Q: What does r2SCAN+rVV10 give for the band of the bend of OH bonded to two Zn (one mode per cell) at the reacting site after the step O-H* + TiCl4 → O-TiCl3* + HCl on amorphous InGaZnO4 with 6.9 OH per nm² (1.2 nm² cell) (remark: such values missed their lab check in r2SCAN+rVV10; one small patch, and a learned potential made the glass; the product may have lower forms)?
A: The harmonic frequency is 799 cm^-1 and the harmonic wavenumber ν̃ of the deuterated analogue (D instead of H) is 603 cm^-1.

Q: What does RPBE ΔSCF on r2SCAN+rVV10 geometries give for a Cl atom (in Cl3Ta; bonded to Ta, and to 3 Ta of the surface; one of 2 alike) of reacted TaCl5 (split into Cl3Ta (on Ta) and 2 × Cl (on Ta)) on clean Ta(110) surface (surface coverage 0.81 nm⁻²) (remark: not checked against measurements; other products may be lower)?
A: The ΔEB(Cl 2p3/2) + Φ(adsorbate-free surface), relative to the average over 5 Cl bonded to Ta in gaseous TaCl5 is -0.98 eV.

Q: What does HSE06 hybrid DFT give for a Mn-for-Si substitution in Si2N2O in Cmc21 (charge -2, spin 5/2, about C1 symmetry, nucleus: Si with 3 N at 1.64 to 1.75 Å and 1 O at 1.65 Å, 3.01 Å from the atom with the most spin, mean of 2 alike) (remark: the isotropic part lacks core polarization)?
A: The ²⁹Si isotropic hyperfine coupling constant is -2.87 MHz and the ²⁹Si anisotropic hyperfine parameter b (with A∥ = a + 2b) is -0.50 MHz.

Task: estimate the HSE06 hybrid DFT result for a Fe-for-Ga substitution paired with a Mg-for-Ga substitution in wurtzite GaN in P63mc (charge 0, spin 2, about Cs symmetry, nucleus: Ga with 4 N at 1.94 to 1.97 Å, 3.2 Å from the atom with the most spin, mean of 2 alike) (remark: the isotropic part lacks core polarization).
Answer: ⁶⁹Ga A-tensor eigenvalue of least magnitude 9.44 MHz, ⁶⁹Ga A-tensor eigenvalue of intermediate magnitude 10.3 MHz and ⁶⁹Ga A-tensor eigenvalue of largest magnitude 13.5 MHz

Q: What does ωB97M-V without VV10//ωB97X-D3(BJ) give for gaseous NbCl5(thf) (name: pentachloro(tetrahydrofuran)niobium)?
A: The net dipole moment is 5.71 D.

Task: estimate the HSE06 hybrid DFT result for Be on Si's site next to Ti on Si's site in 4H-SiC in P63mc (4H polytype, charge -1, spin 1/2, on the hexagonal site of Si and the quasi-cubic site of Si, about C1 symmetry, nucleus: Be with 3 C at 1.82 to 1.84 Å, part of the defect, 2.25 Å from the atom with the most spin).
Answer: smallest in absolute value of the three ⁹Be principal hyperfine couplings 0.47 MHz, principal hyperfine value of Be-9, middle in magnitude 4.96 MHz and principal hyperfine value of Be-9, largest in magnitude 5.09 MHz

Task: estimate the DFT (PBEsol) result for boundary diffusion of N along the commensurate (coincidence) Ir(111)/3C-SiC(111) interface, Si termination (4:3 lattice match, 30° rotation, strains of 1.9% and 1.9% in SiC) (remark: the same calculation in r2SCAN missed its lab check; an idealized interface).
Answer: diffusion barrier of interstitial N along [-101] 1.83 eV and diffusion barrier of interstitial N along [1-21] 1.83 eV

Task: estimate the harmonic transition-state theory on optB88-vdW//rev-vdW-DF2 result for BH3(a) → BH2(a) + H(a) on Ir(211) precovered with 1.6 hexafluoroacetylacetonato ligands/nm² (1.82 nm² cell, hfac: hexafluoroacetylacetonate) (remark: the same calculation in rev-vdW-DF2 missed its lab check on clean surfaces' barriers; an adsorbed state may be short-lived; no saddle, as the path falls straight to the products; may be too fast, as any rise to the separated fragments isn't counted; a reactant or product has no intact minimum; further bonds break past the saddle).
Answer: log10 of the reverse rate coefficient in s⁻¹ per surface site at 300 °C, for unit coverages of the reacting species 11.0

Q: What does DFT (PBEsol) give for a Ru-for-In substitution in bixbyite In2O3 in Ia-3 (S6-symmetric In site, charge +2, 3 unpaired electrons)?
A: The on-site force constant of Ru along the softest direction is 23.8 eV/Å², the on-site IFC of Ru (intermediate axis) is 33.2 eV/Å² and the on-site IFC of Ru (stiffest axis) is 33.2 eV/Å².

Task: estimate the DD-PBE0 on HSE06 geometries result for a Rh-for-Sn substitution in cassiterite (SnO2) (charge +1, spin 1, about D2h symmetry, nucleus: Rh with 6 O at 1.94 to 1.96 Å, part of the defect and with the most spin).
Answer: spin-up minus spin-down electron count in the atom's Voronoi cell 1.166 electrons

Q: What does HSE06 on r2SCAN geometries give for an O atom (bonded to 3 In and 1 Zn at 2.10 to 2.19 Å) in amorphous In-Zn oxide (In:Zn = 2:1) (defect-free, quenched sample 5) (remark: such values missed their lab check; a learned potential made the glass)?
A: The NQCC C_Q for ¹⁷O is 2.37 MHz.

Q: What does r2SCAN+rVV10 with HSE06 band edges + a hydrogenic model with r2SCAN's band mass give for a N-for-S substitution in galena (PbS) (remark: spin-orbit coupling matters here, and is left out; this method missed its lab check)?
A: The (0/-) charge transition level above the VBM is 0.00 eV and the (0/-) charge transition level below the CBM is 0.80 eV.

Task: estimate the HSE06 hybrid DFT result for a Si-for-Zn substitution paired with a Sn-for-Zn substitution in wurtzite ZnO in P63mc (lowest-energy structure taken separately for each charge) (remark: not checked against measurements).
Answer: ΔE^f (q = +2, EF = Ev, hydrostatic, ΔV/V0 = -1.5%) 144 meV, ΔE^f (q = +2, EF = Ev, hydrostatic, ΔV/V0 = +1.5%) -146 meV, formation enthalpy change of the defect in charge state +2 with -2% equibiaxial strain in the (001) plane, Fermi energy at the valence-band edge 116 meV, formation enthalpy change of the defect in charge state +2 with +2% equibiaxial strain in the (001) plane, Fermi energy at the valence-band edge -189 meV, formation energy at -1% strain under [100] uniaxial stress relative to the unstrained crystal, charge state +2, energetically most favourable orientation, Fermi level at the valence band maximum 27 meV and formation energy at +1% strain under [100] uniaxial stress relative to the unstrained crystal, charge state +2, energetically most favourable orientation, Fermi level at the valence band maximum -5 meV

Q: What does BEEF-vdW on rescaled rev-vdW-DF2 geometries give for subsurface interstitial H under the Ru(10-11) surface (the most weakly bound atom of an adsorbed layer of 15.1 H atoms/nm² (10 per cell), with the others left on the surface, most stable site 2.15 to 4.3 Å deep) (remark: the same calculation in rev-vdW-DF2 missed its lab check on pure metals)?
A: The ΔE relative to on-surface H is 0.73 eV.

Q: What does r2SCAN meta-GGA give for F (interstitial) at the CoSi2(111)∥Ti(0001) coincidence interface (CoSi2 termination: Si) (solute in its most stable interstice, coverage 1 atom per 0.86 nm², 7 surface cells matched to 12, twisted by 10.9°, Ti lattice strained -2.2% and -2.2%) (remark: not checked against measurements; an idealized interface, with no sites tried inside the Ti; the partner has distorted; it has slipped into the other material's first layer; the host has moments that may be an artifact; the interface was relaxed in a higher electronic state)?
A: The segregation energy from its most stable form, which pushes one Co off its site into an interstice, in bulk CoSi2 (negative if bound) is -3.35 eV.

Q: What does r2SCAN meta-GGA give for an O atom (bonded to 2 Ga and 2 Zn; to 1 Ga and 2 Zn without the defect; 2.69 Å from the defect) at an O vacancy (charge +2; the missing O was bonded to 1 Ga and 3 Zn; nearest metals Zn at 2.0 Å, Zn at 2.0 Å, Ga at 2.2 Å, Zn at 2.8 Å and Ga at 3.0 Å) in a-In–Ga–Zn–O with cation ratio In:Ga:Zn = 1:3:6 (remark: not checked against measurements; a learned potential made the glass; includes a lasting rearrangement of the glass; without the cell's charged background, about 0.2 eV higher per unit of positive charge; with the core hole its sign may differ)?
A: The O 1s binding energy shift in the initial-state approximation, relative to the O mean in the pristine film is 0.39 eV and the change in the atom's initial-state O 1s binding energy on introducing the defect is 0.82 eV.

Task: estimate the r2SCAN+rVV10 result for a free-standing (112) slab of tetragonal (P42/nmc) HfO2 with 8 cation layers (planes indexed in a 3.6 Å × 3.6 Å × 5.2 Å cell, peroxide-type O adatom coverage of 3 per 36 Å² cell on each face) (remark: not checked against measurements; it may have no barrier to the lower form; only metastable).
Answer: percentage change from bulk in the separation of cation layers 2 and 3 (labelled from the surface inwards, mean of upper and lower faces) 1.1 %, percentage change from bulk in the separation of cation layers 3 and 4 (labelled from the surface inwards, mean of upper and lower faces) 4.0 % and percentage change from bulk in the separation of cation layers 4 and 5 (labelled from the surface inwards, mean of upper and lower faces) -4.1 %

Q: What does r2SCAN on HSE06 geometries give for an Ir interstitial in low quartz (SiO2) (charge +2, spin 1/2, about C1 symmetry, nucleus: O with 2 Si at 1.63 to 1.66 Å and 1 Ir at 2.47 Å, 2.47 Å from the atom with the most spin) (remark: in a test radical the isotropic part was over 25% off the all-electron value)?
A: The isotropic ¹⁷O HFCC is -75.6 MHz and the anisotropic ¹⁷O hyperfine coupling constant b (A∥ = a + 2b) is -11.9 MHz.

Task: estimate the PBEsol ΔSCF on r2SCAN+rVV10 geometries result for a Si atom (in C6H16NSi; bonded to 2 H and N, and to N of the surface) of reacted SiH3(NiPr2) (split into C6H16NSi (on Al and N) and H (on Al)) on bare (10-10) face of AlN (surface coverage 1.08 nm⁻²) (remark: its lab check passed, but had no case like this; other products may be lower).
Answer: Si 2p3/2 BE (vs. E_vac of the adsorbate-free surface, one-point calibration to experiment) 106.39 eV

Q: What does RPBE//r2SCAN+rVV10 give for the reaction N-Zr(C5H5)(NH2)(NMe2)* + NH3 → N-Zr(C5H5)(NH2)2* + HNMe2 (co-reactant's ligand exchange; following N-H* + ZrCp(NMe2)3 → N-Zr(C5H5)(NMe2)2* + HNMe2 and then N-Zr(C5H5)(NMe2)2* + NH3 → N-Zr(C5H5)(NH2)(NMe2)* + HNMe2; the grafted Zr is bonded to one NH of the surface) on β-Si3N4(0001) with 6.0 NH2 and 6.0 NH per nm² (1.50 nm² cell) (remark: r2SCAN+rVV10 missed its lab check on barriers)?
A: The barrier height ΔE‡ referenced to the adsorbed reactant state is 1.33 eV, the TS energy relative to isolated reactants is 1.34 eV and the Ea,rev (from adsorbed products) is 0.29 eV.

Task: estimate the r2SCAN meta-GGA result for wurtzite GaN with Li on 4.17% of the cation sites and Hf on 8.33% of the cation sites (stress-free, one quasi-random Ga42Hf4Li2N48 cell, lowest unconstrained path found for polarization reversal in 48 formula units) (remark: not checked against measurements).
Answer: energy barrier to polarisation reversal, ΔEb 90.2 meV per formula unit

Q: What does DD-PBE0 on HSE06 geometries give for the Sb–vacancy pair in Ge-I (at the measured lattice, charge 0, spin 1/2, about Cs symmetry, nucleus: Ge with 3 Ge at 2.45 Å and 1 Sb at 2.66 Å, 6.06 Å from the atom with the most spin)?
A: The spin-up minus spin-down electron count in the atom's Voronoi cell is 0.026 electrons.

Q: What does r2SCAN meta-GGA give for an O atom (bonded to 2 In and 2 Zn; 3.71 Å from the defect) at interstitial H (charge -1; as a hydroxyl; nearest metals Zn at 2.4 Å, Zn at 2.5 Å, In at 2.9 Å, Zn at 3.0 Å and In at 3.1 Å) in amorphous In-Zn oxide (In:Zn = 1:2) (remark: not checked against measurements; a learned potential made the glass; it may ionize in a larger cell; metals trap two of the electrons, and in HSE06 such forms are almost never as stable as charge +1; includes a lasting rearrangement of the glass; without the cell's charged background, about 0.2 eV higher per unit of positive charge; with the core hole its sign may differ)?
A: The O 1s binding energy shift in the initial-state approximation, relative to the O mean in the pristine film is -0.23 eV and the change in the atom's initial-state O 1s binding energy on introducing the defect is -0.23 eV.

Task: estimate the r2SCAN meta-GGA result for wurtzite GaN with Mg on 16.7% of the cation sites and Ta on 8.33% of the cation sites (stress-free, one quasi-random Ga36Mg8Ta4N48 cell, lowest unconstrained path found for polarization reversal in 48 formula units) (remark: not checked against measurements).
Answer: energy barrier to polarisation reversal, ΔEb 100.1 meV per formula unit